According to GGA-PBE, the (11-20) face of PtCu$_{2}$ (#164) (5.4 Å film) has a workfunction of 4.71 eV.